CuPt-type In0.5Ga0.5P, uniaxial strain ε = +0.5% along [0001] by GFN1-xTB (tight binding) → volume 24.2 Å3/atom